Simulation summary

## Cd4Zn2S5Te (P3m1)
MGGAC results
calculated largest energy gap near the Fermi level: 1.259 eV
calculated energy gap between occupied and unoccupied states: 1.259 eV

## ordered HfS1.5Se0.5 (P3m1), arsenic incorporated on the sulfur sublattice (site 1 of 6), with 4.17% arsenic
DD-r2SCANH results
calculated largest energy gap near the Fermi level: 1.124 eV
calculated energy gap between occupied and unoccupied states: 0.000 eV